Computed values

NaTiSe₂ [I4̄m2, tetragonal]; r²SCAN; elastic modulus C33 67.38 GPa; elastic modulus C44 -3.94 GPa; maximum site-projected spin moment 0.897 Bohr magnetons
Ag₂CdO₄ [I4₁/a, tetragonal]; GGA-PBEsol; elastic modulus C33 203.9 GPa; elastic modulus C44 43.66 GPa; Poisson's ratio (Voigt–Reuss–Hill average) 0.338; polycrystalline longitudinal sound velocity 4.832 km s⁻¹; transverse wave speed cT in a polycrystalline solid 2.390 km s⁻¹; θD from elastic constants 346.6 K
CaO [P6₃/mmc, hexagonal]; GGA-PBEsol; elastic modulus C33 308.3 GPa; elastic modulus C44 45.36 GPa; Poisson's ratio (Voigt–Reuss–Hill average) 0.256; polycrystalline longitudinal sound velocity 7.568 km s⁻¹; transverse wave speed cT in a polycrystalline solid 4.333 km s⁻¹; θD from elastic constants 600.8 K [expt.: CaO (Fm-3m): Poisson's ratio 0.21 (polycrystal, 298 K); CaO (rock salt, Fm-3m): longitudinal speed of sound 8.12 km/s (polycrystal), transverse speed of sound 4.932 km/s (298 K, Hill average of single-crystal constants, ultrasonic pulse), Debye temperature 674.4 K (single crystal, 298 K, from elastic constants, Hill average from single-crystal constants)]
AlMoSiN [P6₃mc, hexagonal]; GGA-PBEsol; elastic modulus C33 377.6 GPa; elastic modulus C44 56.17 GPa; Poisson's ratio (Voigt–Reuss–Hill average) 0.312; polycrystalline longitudinal sound velocity 7.239 km s⁻¹; transverse wave speed cT in a polycrystalline solid 3.782 km s⁻¹; θD from elastic constants 551.9 K
KAs₄O₆Br [P6/mmm, hexagonal]; GGA-PBEsol; elastic modulus C33 32.48 GPa; elastic modulus C44 2.07 GPa; Poisson's ratio (Voigt–Reuss–Hill average) 0.326
Co₂Si₂Ge [P3̄m1, trigonal]; GGA-PBEsol; elastic modulus C33 307.1 GPa; elastic modulus C44 81.47 GPa; directionally averaged bare plasma frequency 3.005 eV; ħω_p,ab 3.232 eV; Drude plasma frequency for light polarized along c 2.490 eV; (ρλ)_avg over directions 21.50 10⁻¹⁶ Ω m²
NiAs-type BaO [P6₃/mmc, hexagonal]; GGA-PBEsol; elastic modulus C33 172.2 GPa; elastic modulus C44 25.25 GPa; Poisson's ratio (Voigt–Reuss–Hill average) 0.326; polycrystalline longitudinal sound velocity 4.266 km s⁻¹; transverse wave speed cT in a polycrystalline solid 2.166 km s⁻¹; θD from elastic constants 266.9 K [expt.: BaO (NaCl structure, Fm-3m): Debye temperature 291 K (from elastic constants, from measured elastic constants); BaO (rock salt, Fm-3m): Poisson's ratio 0.297 (298 K, adiabatic, Hill average of single-crystal constants, ultrasonic pulse), longitudinal speed of sound 4.528 km/s (296 K, adiabatic, Hill average of single-crystal constants, ultrasonic pulse), transverse speed of sound 2.473 km/s (280 K, adiabatic, Hill average of single-crystal constants, ultrasonic pulse)]
Zr₅Ni₃ [P4/mmm, tetragonal]; GGA-PBEsol; elastic modulus C33 170.6 GPa; elastic modulus C44 48.60 GPa; Poisson's ratio (Voigt–Reuss–Hill average) 0.359; polycrystalline longitudinal sound velocity 4.944 km s⁻¹; transverse wave speed cT in a polycrystalline solid 2.320 km s⁻¹; θD from elastic constants 299.6 K
MgAl₂GeN₄ [I4̄2m, tetragonal]; GGA-PBEsol; elastic modulus C33 234.2 GPa; elastic modulus C44 154.9 GPa; Poisson's ratio (Voigt–Reuss–Hill average) 0.268; polycrystalline longitudinal sound velocity 8.979 km s⁻¹; transverse wave speed cT in a polycrystalline solid 5.056 km s⁻¹; θD from elastic constants 750.6 K
RbKCa2Sb2 [P4mm]; GGA-PBEsol; elastic modulus C33 31.33 GPa; elastic modulus C44 6.18 GPa; Poisson's ratio (Voigt–Reuss–Hill average) 0.291; polycrystalline longitudinal sound velocity 3.177 km s⁻¹; transverse wave speed cT in a polycrystalline solid 1.725 km s⁻¹; θD from elastic constants 169.1 K
TaMoCN [P-3m1]; GGA-PBEsol; elastic modulus C33 798.8 GPa; elastic modulus C44 270.2 GPa; Poisson's ratio (Voigt–Reuss–Hill average) 0.225; polycrystalline longitudinal sound velocity 7.383 km s⁻¹; transverse wave speed cT in a polycrystalline solid 4.397 km s⁻¹; θD from elastic constants 661.5 K
CuRh₂Pt [I4/mmm, tetragonal]; GGA-PBEsol; elastic modulus C33 361.0 GPa; elastic modulus C44 147.0 GPa; directionally averaged bare plasma frequency 4.504 eV; ħω_p,ab 5.055 eV; Drude plasma frequency for light polarized along c 3.122 eV; (ρλ)_avg over directions 9.777 10⁻¹⁶ Ω m²